First-principles data

r2SCAN run on OsAl in No. 221, osmium-site lithium (Li(Os)), Δμ_i ≤ 0 and vacancy E_f ≥ 0 as the only bounds on the rich limits, no limits from other compounds (remark: not checked against measurements) finished: solution energy (Os-rich, Li from bulk Li) = 0.39 eV, solution energy (Al-rich, Li from bulk Li) = -0.50 eV
HSE06 run on beta-Ga2O3 in C2/m, Fe on Ga's site next to In on Ga's site, charge +1, spin 2, on the Ga site with 6 O at a mean 2.00 Å and the Ga site with 6 O at a mean 2.00 Å, about C1 symmetry, nucleus: In with 6 O at 2.06 to 2.21 Å, part of the defect, 3.12 Å from the atom with the most spin (remark: the ground state is unsure; the isotropic part lacks core polarization) finished: isotropic ¹¹⁵In hyperfine coupling a = 18.5 MHz, axial ¹¹⁵In hyperfine coupling b (A∥ = a + 2b) = 1.14 MHz
HSE06-D3(BJ)//r²SCAN+rVV10 run on GaN(0001) with 3 Cl per 4 outermost Ga atoms, ligand transfer Cl* + HCOOH → HCOO* + HCl, which hands HCOO to a top Ga atom (originally bonded to 3 N and 2 Cl), cell area 1.05 nm² (remark: not checked against measurements; other bonds change too; the polar slab has an unscreened field; the product has a lower form) finished: reaction energy (from the separated reactants to the separated products) = 0.56 eV
ωB97M-V//ωB97X-D3(BJ) run on gaseous SbMe2(NEtMe), name: (ethylmethylamido)dimethylantimony (remark: not checked against measurements) finished: vertical ionization energy = 7.74 eV, adiabatic ionization energy = 7.17 eV
G0W0@ωB97X-D3(BJ)//ωB97X-D3(BJ) run on gaseous Ga(SMe)3, name: tris(methanethiolato)gallium (remark: not checked against measurements) finished: binding energy of occupied level 8 (counted from the highest, with levels of like energy grouped) = 15.5 eV, binding energy of occupied level 9 (counted from the highest, with levels of like energy grouped) = 20.0 eV, binding energy of occupied level 10 (counted from the highest, with levels of like energy grouped) = 20.5 eV, binding energy of occupied level 11 (counted from the highest, with levels of like energy grouped) = 24.1 eV, binding energy of occupied level 12 (counted from the highest, with levels of like energy grouped) = 24.3 eV, binding energy of occupied level 13 (counted from the highest, with levels of like energy grouped) = 26.3 eV
optB86b-vdW on r²SCAN geometries run on Nb4N3 in No. 139, vacancy-mediated migration of nickel, on the Nb sublattice, in a pair with one Nb vacancy (remark: the same calculation in r2SCAN missed its lab check; a lower path may be missing) finished: activation energy of diffusion at a fixed vacancy concentration = 2.95 eV
HSE06 on r²SCAN geometries run on amorphous In-Ga-Zn oxide (In:Ga:Zn = 1:4:1), O atom (bonded to 2 Ga and 1 Zn at 1.81 to 1.95 Å), defect-free, quenched sample 8 (remark: such values missed their lab check; a learned potential made the glass) finished: quadrupole coupling C_Q of ¹⁷O = 4.07 MHz
r²SCAN+rVV10 run on free-standing (111) slab of polar orthorhombic (Pca21) HfO2 with 6 cation layers, polar axis c, with 1 × (OH⁻ added on the positive face and H⁺ added on the negative face), doped with 1 Ti for Hf per 45 Å² cell, dopants in the outermost cation layer at the polarization's negative face (remark: not checked against measurements) finished: solution energy (taking up rutile TiO2 and giving off monoclinic HfO2) = 0.104 eV per Ti